Calculated properties

- monoclinic Fe₂Co₃PdPt [Cm]: GGA-PBEsol energy relative to the composition-weighted average of Fe₂Co₃Pt₂ and Fe₂Co₃Pd₂ in their C2/m forms -2.145 meV atom⁻¹, Poisson's ratio (Hill) 0.332, longitudinal sound velocity v_l (polycrystalline) 5.381 km/s, v_t (polycrystal) 2.698 km/s, θ_D from elastic constants 392.4 K